Calculated properties

1. Ge-substituted InAlP2 (P-4m2, 3.12% of In atoms replaced, dopant density 3.4×10²⁰ cm⁻³), atomically ordered alloy, neutral dopants on a regular lattice, r2SCAN cell of the dopant-free crystal, SOC off: r2SCAN (remark: not checked against measurements) energy of the conduction valley at 0.21 of the way from Γ to Z relative to the band edge in the undoped host 0.134 eV, Δ(E_valley − E_CBM) on doping for the conduction valley at fraction 0.21 from Γ toward Z 0.042 eV, E_R − E_c in the undoped host 0.267 eV, doped-minus-undoped energy of the conduction valley at R relative to the conduction band edge 0.072 eV
2. amorphous InGaZnO4 (cooled at 3 K/ps), O atom (of a hydroxyl; neighbours Zn at 2.01 Å (which has 4 O), Zn at 2.03 Å (4 O), In at 2.19 Å (6 O); H at 1.004 Å; 1.0 Å from the defect) at interstitial H (charge +1; as a hydroxyl; nearest metals Zn at 2.4 Å, Zn at 2.4 Å, In at 2.6 Å, Zn at 2.7 Å and In at 2.9 Å), 1 eV broadening, energy scale calibrated to ZnO's measured peak: LAK with a full core hole on r2SCAN geometries (remark: such values missed their lab check; a learned potential made the glass) X-ray absorption onset E_onset at the O K edge (0.25 Mb criterion) 534.07 eV, O K-edge XAS intensity-weighted average energy (IWAE, 528–548 eV) 539.49 eV, energy position E_max of the only O K-edge XAS maximum 538.9 eV
3. the gas-phase protolysis InF3 + CH3CH2OH → In(CH3CH2O)F2 + HF: CCSD(T)//ωB97X-D3(BJ) ΔH_rxn at 298 K 8.5 kJ/mol
4. reaction Ru(CH2CHCHCH2)(PhEt)* → Ru(cyclo[C(CHCH3)CHCHCHCHCH])(CH2CHCHCH2)* + H* on Ru(0001) precovered with 7.5 H per nm², 1.59 nm² cell, PhEt: ethylbenzene: rev-vdW-DF2 ZPVE correction to the forward barrier height -0.12 eV
5. aluminium nitride, K_Al, charge +1, spin 3/2, about C3v symmetry, nucleus: N with 3 Al at 1.82 to 1.83 Å and 1 K at 2.39 Å, 3.78 Å from the atom with the most spin: r2SCAN on HSE06 geometries (remark: a state with opposed spins is lower; the ground state is unsure) e²Qq/h (¹⁴N) -0.12 MHz, Voronoi spin population of the atom 0.101 electrons
6. substrate-free Hf0.5Zr0.5O2 film with a thickness of 6 cation layers, cut parallel to the (010) plane of the polar Pca21 crystal, polar axis c, Hf and Zr in alternate planes, 2×1 cell, bare, doped with 2 La for Hf and 1 O vacancy per 53 Å² cell, dopants in the second cation layer: r2SCAN+rVV10 (remark: not checked against measurements; includes a move of the O vacancy to the surface) mean Δ bond vector, doped vs undoped, in cation layer 1 from the dopant-side face 0.69 angstrom, mean Δ bond vector, doped vs undoped, in cation layer 2 from the dopant-side face 0.67 angstrom, mean Δ bond vector, doped vs undoped, in cation layer 3 from the dopant-side face 0.44 angstrom, mean Δ bond vector, doped vs undoped, in cation layer 4 from the dopant-side face 0.27 angstrom, mean Δ bond vector, doped vs undoped, in cation layer 5 from the dopant-side face 0.12 angstrom, mean Δ bond vector, doped vs undoped, in cation layer 6 from the dopant-side face 0.04 angstrom
7. Co interface diffusion at the Rh(111) ∥ β-Si3N4(0001) CSL interface, coincidence-site match of 25:3 surface cells, θ = 30°, Si3N4 strain 2%, 2%: PBEsol (remark: the same calculation in r2SCAN missed its lab check; an idealized interface) energy of Co in the substitutional position above its ground-state configuration there 0.00 eV, energy of substitutional Co paired with an Rh-site vacancy, relative to the lowest-energy Co state there 0.64 eV, energy difference between the Co interstitial or interstitialcy and the most stable state of Co there 0.92 eV
8. polar orthorhombic HfO2 (space group Pca2_1) with 6.25% of the cations replaced by Sc and 6.25% by P, σ = 0, Hf28Sc2P2O64 SQS (one configuration), monodomain, direction 1 = longest axis, direction 3 = +P defined from the fluorite structure: r2SCAN (remark: not checked against measurements) C11 262 GPa, C22 352 GPa, C33 362 GPa, C23 131 GPa, C13 84 GPa, C12 108 GPa
9. added Ni atom in a-SiBCN (8% H), defect charge -1, energetically preferred site of each cell, arithmetic mean over cells: r2SCAN (remark: this method missed its lab check; the glass is a bond-switching model; the guest binds to a flaw of the glass in some cells) nearest-neighbour distance from Ni 1.91 angstrom
10. amorphous Si3N4 with 4.3 NH2 and 4.3 NH per nm², etch step (*N)2SiF2 + HF(g) + HF(g) → (*N)SiF3 + *NH + HF(g) (HF breaking the Si-N back bond, with a second HF as the proton's relay; once the site has reacted with 1 HF), at the Si that starts bonded to F at 1.59, F at 1.61, N at 1.73 and N at 1.75 Å, whose 1.73 Å bond breaks, 1.16 nm² cell: rev-vdW-DF2//r2SCAN+rVV10 (remark: not checked against measurements; one patch of a glass that a learned potential made; one site of one small amorphous model; the surface is metastable, as it has a lower form) net energy change from separated reactants to separated products at the best site located -1.25 eV
11. OH-terminated amorphous SiO2 (4.1 OH nm⁻²), band of the Si-O stretch of OH bonded to Si (mixed with the bend of OH bonded to Si; motion of the slab's own bonds; the higher in wavenumber of 2 such; one mode per cell) at the reacting site before the step O-H* + O-SiH3* → (O)2SiH2* + H2 (earlier: SiH3(NiPr2) binds at O-H and loses NiPr2 as HNiPr2), in-plane cell area of 1.5 nm²: PBEsol (remark: one small patch, and a learned potential made the glass) mean bond distance of the stretching bonds 1.604 angstrom
12. gaseous B(SH), name: (sulfanyl)boron: binary-encounter-Bethe (BEB) theory on Hartree-Fock orbitals with an ωB97M-V threshold (remark: this method missed its lab check) peak total electron-impact ionisation cross-section 6.06 Å²